Computed values

Task: estimate the rev-vdW-DF2 result for CoCl2* on Al/Co-terminated CoAl(110) precovered with 6.6 Cl*/nm² (supercell area of 0.91 nm²).
Answer: shortest bond from adsorbate Co to surface Co 2.23 Å, shortest bond from adsorbate Co to surface Al 2.46 Å, shortest bond from adsorbate Cl to surface Co 2.32 Å and longest Co-Cl bond length within the adsorbate 2.24 Å